Calculations on RbAlF2Cl2 (P4/mmm) with r2SCAN meta-GGA yield a volume of 19 Å³ per atom.
Calculations on Ti4N3 (titanium nitride) (I4/mmm) with HSE06 hybrid DFT yield a D(E) averaged from about 0.2 eV below to about 0.2 eV above EF of 0.383 states/eV per atom.
With HSE06 hybrid DFT, we obtain for V6Cr3MoAl2 (I4mm) a calculated E_gap of 0.0 eV.
With DFT (PBEsol), we obtain for In7P6As (Cm) a modulus of rigidity (Hill average) of 31.43 GPa, a modulus of elasticity (Hill average) of 81.23 GPa, a Poisson's ratio (Hill) of 0.292 and a Vickers hardness predicted by an empirical model of 4.746 GPa.
Calculations on the (100) surface of RbLi2F3 (rubidium lithium fluoride) (I4/mmm) (7.7 Å film) with HSE06 hybrid DFT yield an average nearest-neighbour interatomic distance of 2.022 angstrom, a film thickness t from the outermost nuclear positions of 5.993 angstrom and a shortest interatomic distance of 1.798 angstrom.
With optB88-vdW, we obtain for a W-for-Sc substitution in Sc3RuGa3Ge2 (scandium ruthenium gallium germanide) (P31m) (1 in 9) a D(E) averaged from about 0.4 eV below to about 0.4 eV above EF of 0.365 states/eV per atom.
With PBEsol+DMFT, we obtain for Rh7Pt (Immm) a largest persistent d-electron local moment in the paramagnet of 0.141 μB, a largest instantaneous d-shell magnetic moment of 1.346 μB and a m*/m_band of 1.216.
With HSEsol, we obtain for AgRh5Co6Al4 intermetallic (Cm) a calculated E_gap of 0.0 eV.
Calculations on the (100) surface of BaAgSF (P4/nmm) (8.4 Å film) with r2SCAN meta-GGA yield a calculated E_gap of 1.9 eV.
Calculations on neutral interstitial N in Pt2SnBi intermetallic (P-6m2) (32-atom cell, from the pure elements) with MACE-MPA-0 (machine-learned potential) yield a defect formation energy of 2.7 eV.
With r²SCAN+D4, we obtain for In2AlN3 (indium aluminum nitride) (P-3m1) a calculated minimum direct band gap of 1.738 eV.
With PBEsol+D3(BJ), we obtain for the (110) surface of BaCd2 intermetallic (Imma) (11.0 Å film) a calculated E_gap of 0.0 eV.
Calculations on the (110) surface of Sc2PdAu intermetallic (P4/mmm) (7.0 Å film) with DFT (PBEsol) yield a surface energy σ of 1.3 J/m^2.
With HSE06 hybrid DFT, we obtain for CuAgP2Se2 (Pmc21) (remark: doubtful: it includes the strain energy of another functional's geometry) a formation energy per atom of -0.1 eV/atom.
With DFT-LDA, we obtain for a Sc-for-vanadium substitution in 1T-vanadium disulfide (1 in 9) a D(E) averaged from about 0.4 eV below to about 0.4 eV above EF of 0.668 states/eV per atom, a spin polarisation of the electronic states near the Fermi level of 12.06 %, a total spin magnetic moment of the cell of 3.352 μB and a maximum atom-resolved spin moment of 0.443 μB.
With optB88-vdW, we obtain for the (11-20) surface of Hf2TaC2N (P3m1) (8.0 Å film) a calculated E_gap of 0.0 eV.